Simulation summary

compound & symmetry & case & functional & remark & result \\
\hline
orthorhombic Ba₂AgSi₃ & Fddd & Sb-on-Si substitution (Sb_Si), 16f lattice site located at 0.12, 0.47, 0.12 & DFT-HSE06 & - & charge-state transition level (+/0) referenced to the VBM 0.16 eV; charge-state transition level (+/0) under the CBM 0.01 eV \\
4H-SiC & P63mc & C on Si's site next to interstitial N & DFT-r2SCAN & C_Si–N_i(0) can rearrange into a lower defect; C_Si–N_i can rearrange into a lower defect; N_i can rearrange into a lower defect & binding energy of the complex (energy cost of separating the pair) for C_Si⁰ + Nᵢ⁰ ⇌ (C_Si–Nᵢ)⁰ 1.85 eV \\
hexagonal SrNi₃Ge₂(0001) surface & P6₃/mmc & outermost layer half a plane of Sr, subsurface Ge & DFT-r2SCAN & - & direction-averaged surface stress (tensile positive) 0.9 N/m \\
alpha-IrSn₄ & - & dilute solid solution of aluminum & DFT-r2SCAN & it replaces Sn; with a chemical potential of 0.0 eV for the replaced atom & solution energy E_sol (elemental solute reference) -0.38 eV \\
perovskite calcium hafnium sulfide & - & Li-on-Ca substitution (Li_Ca) & r²SCAN with HSE06 band edges & further charges may be stable & charge-state transition level (3+/-) referenced to the VBM 0.32 eV; charge-state transition level (3+/-) under the CBM 2.02 eV \\
alpha-quartz silicon(IV) oxide & - & C-Zr pair (C_O–Zr_Si) & DFT-r2SCAN & - & binding energy of the complex (energy cost of separating the pair) for C_O⁰ + Zr_Si⁰ ⇌ (C_O–Zr_Si)⁰ -0.52 eV \\
cubic Pt₇Cu & Fm3̄m & dilute solid solution of strontium & DFT-r2SCAN & it replaces Cu & dissolution energy at saturation 2.49 eV; volume change 13.6 Å³ per solute atom \\
triclinic ScZr₉O₂₀(012) surface & P1 & outermost layer Zr₅O₁₀, subsurface ScZr₄O₁₀ & DFT-r2SCAN & - & workfunction 5.5 eV \\
monoclinic SrSiN₂ & P2₁/c & Li-on-Sr substitution (Li_Sr) & r²SCAN with HSE06 band edges & further charges may be stable & number of unpaired electrons per defect of charge 0 1; number of unpaired electrons per defect of charge -1 0.00 \\
tetragonal NbPd₃Zn₂(001) surface & P4/mmm & outermost layer half a plane of Zn, subsurface Pd and Nb & DFT-r2SCAN & - & workfunction 4.2 eV \\
marcasite-type ruthenium diarsenide(110) surface & Pnnm & outermost layer As, subsurface As and 2 Ru, from the bulk band edges & DFT-HSE06 & - & VBM depth below vacuum 5.7 eV \\
wurtzite GaN & P63mc & Al on Ga's site next to a vacancy of N & DFT-HSE06 & shallow levels aren't counted & highest thermodynamically stable charge state 3 e; q_min (most negative stable charge) 0 e \\
monoclinic InSn₃Se₆ & P2₁/m & - & r²SCAN+rVV10 & - & energy cost of exfoliation per unit area (ΔE_exf) 24.6 meV/Å²; exfoliation energy per atom 59 meV/atom; N(E_F) of the monolayer 0.09 per eV per atom; single-layer work function Φ 4.71 eV; overall nucleus-to-nucleus thickness of the 2D sheet 9.54 Å \\
monoclinic ordered Ta₀.₅Nb₀.₅O₂(110) surface & C2/m & outermost layer O, subsurface O and Ta, from the bulk band edges & DFT-r2SCAN & - & VBM depth below vacuum 3.7 eV \\
TiO(SO4) & C2/c & (021) surface, ending in half a plane of O over S, 2 O (out of O2S), half a plane of O, O, Ti (out of TiO) and TiO2, from the bulk band edges & DFT-r2SCAN & - & VBM depth below vacuum 9.2 eV \\
Sr3Ga3SbSi2O14 & P321 & Ge on Sb's site & r²SCAN with HSE06 band edges & further charges may be stable & number of unpaired electrons per defect of charge 0 1; number of unpaired electrons per defect of charge -1 0.00 \\
monoclinic NaTi₅Se₈(100) surface & C2/m & outermost layer Se, subsurface Ti & DFT-r2SCAN & - & outward displacement of the outermost Se atoms relative to the slab centre 0.09 Å \\
monoclinic InSbSe & Cm & I-on-Se substitution (I_Se), Wyckoff position 2a (0.89, 0, 0.22) & DFT-HSE06 & further charges may be stable & charge-state transition level (+/-) referenced to the VBM 1.38 eV; charge-state transition level (+/-) under the CBM 0.13 eV \\
tetragonal Ba₂Zn₄GaSi₃ & P4̄m2 & neutral Ga vacancy (V_Ga), at the Ga-rich extreme & DFT-r2SCAN & - & formation energy before geometry optimization 0.85 eV \\
hexagonal AlSe (aluminium monoselenide) & P6₃/mmc & - & r²SCAN+rVV10 & - & computed band gap of the monolayer 2.29 eV; computed minimum direct band gap of the monolayer 2.99 eV \\
cubic RhSbS(110) surface & P2₁3 & outermost layer S, subsurface Rh & DFT-r2SCAN & - & outward displacement of the outermost S atoms relative to the slab centre -0.09 Å \\
Y2O2Te & I4/mmm & interstitial H & DFT-HSE06 & - & charge-state transition level (+/-) referenced to the VBM 0.53 eV; charge-state transition level (+/-) under the CBM 1.12 eV \\
monoclinic Li₂HfO₃ (lithium metahafnate) & C2/c & N-on-O substitution (N_O), 4c position, (x, y, z) = (0.25, 0.25, 0) & r²SCAN with HSE06 band edges & further charges may be stable & number of unpaired electrons per defect of charge +3 2; number of unpaired electrons per defect of charge +1 2; number of unpaired electrons per defect of charge 0 1; number of unpaired electrons per defect of charge -1 0.00 \\
monoclinic Ag₂CdSnSe₃S & Cm & vanadium-on-Sn substitution & r²SCAN+rVV10 with HSE06 band edges & - & number of unpaired electrons per defect of charge +1 0.00; number of unpaired electrons per defect of charge 0 1 \\
monoclinic V₂WO₈ & Cm & Si-on-vanadium substitution (Si_V), Wyckoff position 2a (0.38, 0, 0.21) & r²SCAN with HSE06 band edges & further charges may be stable & number of unpaired electrons per defect of charge +3 0.00; number of unpaired electrons per defect of charge +2 1; number of unpaired electrons per defect of charge 0 1; number of unpaired electrons per defect of charge -1 0.00 \\
tetragonal Ba₂ZrS₄(110) surface & I4/mmm & outermost layer half a plane of S, subsurface Ba₂ZrS₂ & r²SCAN+rVV10 & - & direction-averaged surface stress (tensile positive) 0.4 N/m \\
tetragonal SrMgIn₃(101) surface & I4̄m2 & outermost layer Mg, subsurface In & DFT-r2SCAN & - & workfunction 4.0 eV \\
stannite CuZn₂GaS₄ & - & Al-on-Zn substitution (Al_Zn) & DFT-HSE06 & - & charge-state transition level (+/0) referenced to the VBM 2.60 eV; charge-state transition level (+/0) under the CBM 0.03 eV \\
tetragonal BaAgSeF & P4/nmm & N-on-Se substitution (N_Se) & r²SCAN with HSE06 band edges & - & E_ZPL (hole capture, initial charge -1) 1.24 eV; Franck–Condon shift for hole capture at charge -1 0.70 eV; average vibrational quantum for hole capture by a center of charge -1 9 meV; lower limit of the Huang-Rhys parameter for hole capture at q = -1 76.3; classical barrier height E_b for nonradiative h⁺ capture at q = -1 0.11 eV; peak emission energy E_em for hole capture at charge -1 (if radiative) 0.54 eV \\
tetragonal AgHg₂AlS₄ & I4̄2m & antisite Hg on the Ag sublattice (Hg_Ag) & r²SCAN with HSE06 band edges & - & charge-state transition level (+/0) referenced to the VBM 1.56 eV; charge-state transition level (+/0) under the CBM 0.01 eV \\
tetragonal KNaGdNbO₅(100) surface & P4/nmm & outermost layer 2 O, subsurface KNaGdNbO & DFT-r2SCAN & - & specific surface energy 0.8 J/m² \\
PbCl2-type calcium difluoride & - & F vacancy (V_F), Wyckoff 4c, x = 0.48, y = 0.25, z = 0.84, in the chemical potential limit that most favors the defect & r²SCAN with HSE06 band edges & - & ΔH_f (E_F = E_VBM + E_g/2) -1.68 eV \\